An O atom (bonded to 1 In and 2 Ga; 2.59 Å from the defect) at interstitial H (charge +1; as a hydroxyl; nearest metals Zn at 2.3 Å, Ga at 2.4 Å, In at 2.5 Å, In at 2.8 Å and Zn at 3.0 Å) in a-InGaZnO₄ cooled at a rate of 3 × 10¹² K/s was studied in HSE06 on r²SCAN geometries (remark: such values missed their lab check; a learned potential made the glass; includes a lasting rearrangement of the glass), where its quadrupole coupling C_Q of ¹⁷O equals 5.97 MHz.